| crystal | symmetry | case | method | remark | length of the most stretched Ti–O bond at 0% tensile strain [Å] | length of the most stretched Ti–O bond at 1% tensile strain [Å] | length of the most stretched Ti–O bond at 2.5% tensile strain [Å] | length of the most stretched Ti–O bond at 5% tensile strain [Å] | length of the most stretched Ti–O bond at 7.5% tensile strain [Å] | length of the most stretched Ti–O bond at 10% tensile strain [Å] |
|---|---|---|---|---|---|---|---|---|---|---|
| TiBaO3 | No. 99 | tetragonal perovskite structure, in tension along [100], other stresses relaxed | r²SCAN | in r2SCAN the structure is unstable, or nearly so, even before it's strained | 1.993 | 2.011 | 2.040 | 2.088 | 2.137 | 2.187 |